1. Hf5In2, (100) film, about 13 Å thick ({211} on the underlying cubic axes), with Zr for the outermost Hf: r2SCAN meta-GGA WF 3.58 eV
2. NiRhZn2 in Fm-3m: r2SCAN meta-GGA lattice parameter a 5.854 Å
3. AlBaPd2 in Pmmn, (100) surface, 8.6 Å film: DFT-LDA density of states N(E) averaged over approximately E_F ± 0.2 eV 0.459 states/eV per atom
4. Cl4F2PdRb2 in C2/m, palladium-site cobalt (CoPd), 1 in 4: RS-DDH (remark: doubtful) computed largest E_g near the Fermi energy 2.119 eV
5. MgSrZn in P-6m2, (11-20) surface, 7.2 Å film: MACE-MPA-0 (machine-learned potential) specific surface energy 0.57 J m⁻²
6. GaB3N3P in P3m1: HSE06 hybrid DFT computed smallest direct gap 1.658 eV, directionally averaged hole effective mass (harmonic mean) 0.344 m_0
7. La2LuScO6 in P-6m2, (11-20) surface, 3.8 Å film: HISS computed VBM–CBM gap 5.03 eV
8. RuSn4 in Ccce: DFT (PBEsol) atomic volume 22.8 Å³/atom
9. marcasite-type NiSe2, (100) surface, 12.1 Å film: r²SCAN+rVV10 specific surface energy 0.95 J m⁻²
10. CaC6 in P63/mmc: HSE06 hybrid DFT heat of formation -0.07 eV atom⁻¹
11. Bi2GaIn6, slab cut parallel to the (001) plane, about 8 Å thick (on the ordered crystal's own axes): HSE06 hybrid DFT density of states N(E) averaged over approximately E_F ± 0.2 eV 0.409 states/eV per atom
12. CoSnTi in Pnma: r²SCAN+rVV10 density of states N(E) averaged over approximately E_F ± 0.4 eV 0.528 states/eV per atom